Computed values

Task: estimate the DFT (r2SCAN) result for GdPd2Si2 (space group I4/mmm).
Answer: formation energy per atom -0.95 eV atom⁻¹

Q: What does r²SCAN+rVV10 give for the bismuth zirconium niobium oxide BiZr$_{2}$NbO$_{8}$ (space group P$\bar{1}$)?
A: The formation energy per atom is -3.05 eV atom⁻¹.

Q: What does r²SCAN0 give for the barium strontium scandium oxide Ba$_{24}$Sr$_{11}$ScO$_{36}$ (space group Pmm2)?
A: The formation energy per atom is -2.80 eV atom⁻¹.

Q: What does DFT (r2SCAN) give for Pd16ZnSi15 (space group Cm)?
A: The formation energy per atom is -0.52 eV atom⁻¹.

Task: estimate the DFT (r2SCAN) result for the La-Mg-Al compound LaMg$_{8}$Al$_{4}$ (space group I4/mmm).
Answer: formation energy per atom -0.10 eV atom⁻¹

Q: What does hybrid DFT (HSE06) give for ordered Ta$_{0.5}$Nb$_{0.5}$O$_{2}$ (space group I4$_{1}$/a)?
A: The formation energy per atom is -2.69 eV atom⁻¹.

Task: estimate the r²SCAN+rVV10 result for the Y-Zn-Sn compound YZnSn$_{2}$ (space group P4/nmm).
Answer: formation energy per atom -0.52 eV atom⁻¹

Task: estimate the DFT (r2SCAN) result for the palladium aluminum silicide PdAl$_{4}$Si (space group R$\bar{3}$m).
Answer: formation energy per atom -0.31 eV atom⁻¹

Q: What does r²SCAN+rVV10 give for Cs2P3 (space group Fmmm)?
A: The formation energy per atom is -0.62 eV atom⁻¹.

Q: What does r²SCAN+rVV10 give for the lanthanum aluminum oxide La$_{4}$Al$_{2}$O$_{9}$ (space group P2$_{1}$/c)?
A: The formation energy per atom is -3.66 eV atom⁻¹.

Q: What does DFT (r2SCAN) give for La$_{6}$Ge$_{3}$N$_{2}$ (space group I4/mmm)?
A: The formation energy per atom is -1.15 eV atom⁻¹.

Q: What does DFT (r2SCAN) give for the W-Cr compound W$_{3}$Cr (space group Fm$\bar{3}$m)?
A: The formation energy per atom is 0.12 eV atom⁻¹.